{"compound": "metathesis reaction WBr5 + Si2H6 → WHBr4 + SiH3SiH2Br in the gas phase", "method": "ωB97X-D3(BJ)", "W-Br distance (reacting bond in the first reactant) [Å]": 2.39, "W-Br Mayer bond order (reacting bond in the first reactant)": 1.20, "Hirshfeld charge on the W in the first reactant [e]": 0.39, "Si-H distance (reacting bond in the second reactant) [Å]": 1.49, "Si-H Mayer bond order (reacting bond in the second reactant)": 0.95, "Hirshfeld charge on the Si at the reaction site in the second reactant [e]": 0.2}
{"compound": "metathesis reaction WBr5 + BH3 → WHBr4 + BH2Br in the gas phase", "method": "ωB97X-D3(BJ)", "W-Br distance (reacting bond in the first reactant) [Å]": 2.39, "W-Br Mayer bond order (reacting bond in the first reactant)": 1.20, "Hirshfeld charge on the W in the first reactant [e]": 0.39, "B-H distance (reacting bond in the second reactant) [Å]": 1.20, "B-H Mayer bond order (reacting bond in the second reactant)": 0.98, "Hirshfeld charge on the B in the second reactant [e]": 0.18}